Simulation summary

We ran HSE06 ΔSCF on r2SCAN+rVV10 geometries on an O atom (in C10H14IrO4; bonded to C and Ir; O-C 1.28 Å, O-Ir 1.99 Å; one of 2 alike) of the adsorbed product of the step O-H* + Ir(acac)3 → O-Ir(acac)2* + Hacac on hydroxylated α-Al2O3(0001), with 15.3 bridging OH per nm² (coverage 0.73 per nm²) (remark: not checked against measurements; the product may have lower forms) and found that its core-level O 1s binding-energy shift (relative to O bonded to C and Ir in gaseous Ir(acac)3) is -0.69 eV. When an O atom (bonded to 3 Al at 1.75 to 1.94 Å; 3.4 Å from the defect's centre; 5.0 Å into the amorphous Al2O3 from the interface at the C face (000-1) of 4H-SiC) at an O vacancy (charge 0; 5.3 Å into the amorphous Al2O3 from the interface at the C face (000-1) of 4H-SiC) in a stack of Al2O3/4H-SiC(0001) interface is calculated with HSE06 ΔSCF (remark: atoms' shifts narrowly missed their lab check; one small model of the interface), the O 1s chemical shift from the average binding energy in the bulk-like region of the amorphous Al2O3 in the absence of the defect is -0.79 eV.